In1 N4 Sc3 (No. 12) by PBE0 -> computed VBM–CBM gap 2.74 eV
C1 Si3 (No. 115), +2.25% shear strain between [100] and [001] by GFN1-xTB (tight binding) -> computed VBM–CBM gap 0.00 eV
diaspore (HAlO2) (No. 62) by PBE+D3(BJ) -> computed VBM–CBM gap 5.87 eV
Al3N2Sb (P3m1) by HSEsol -> computed VBM–CBM gap 0.00 eV
S1 Se1 Sn4 Te2 (No. 10), -1.5% biaxial strain in the (001) plane by DFT (PBEsol) -> computed VBM–CBM gap 0.00 eV
H1 I1 Na1 Rb1 (No. 99), -1% uniaxial strain along [001] by DFT (r2SCAN) -> computed VBM–CBM gap 3.77 eV
C5 Ge1 (No. 156), +1.2% biaxial strain in the (0001) plane by hybrid DFT (HSE06) (remark: doubtful: the k-points may have missed a band edge, or a crossing of bands) -> computed VBM–CBM gap 2.10 eV
vanadyl molybdate (VMoO5) (No. 107) by revTPSS -> computed VBM–CBM gap 0.00 eV [experiment: VMoO5 (P4/n): optical gap 0.9 eV (direct allowed extrapolation, lower of two edges, photoacoustic spectroscopy)]